ωB97M-V//ωB97X-D3(BJ) gives a reaction intermediate for the protolytic cleavage MoOCl₃ + N₂H₄ → MoO(NH₂NH)Cl₂ + HCl (gas phase) (doublet, whose only reacting bonds are the old H-N and the new Mo-N, off the path) (remark: not checked against measurements) an enthalpy relative to the separated reactants at 298 K of -35.5 kJ/mol.

PBE0-D3(BJ)//ωB97X-D3(BJ) gives an intermediate of the gas-phase ligand exchange Rh(C2H4)2(acac) + SiH3N(CH3)2 → Rh(N(CH3)2)(C2H4)2 + SiH3OC(CH3)(CHC(CH3)(O)) (singlet, with both the old and the new bonds; acac: acetylacetonate) (remark: not checked against measurements) an enthalpy relative to the separated reactants at 298 K of 32.0 kJ/mol.

PW6B95-D3(BJ)//ωB97X-D3(BJ) predicts that the reactant-side minimum of Rh(acac)(CO) + PH₃ = RhH(acac)(PH₂)(CO), a gas-phase oxidative addition (singlet; acac: acetylacetonate) (remark: not checked against measurements) has an enthalpy relative to the separated reactants at 298 K of -181.9 kJ/mol.

r²SCAN-D4//ωB97X-D3(BJ) gives the encounter complex of NiCl₂ and SiHCl preceding the gas-phase insertion that yields Ni(SiHCl₂)Cl (S = 1) (remark: not checked against measurements) an enthalpy relative to the separated reactants at 298 K of -119.7 kJ/mol.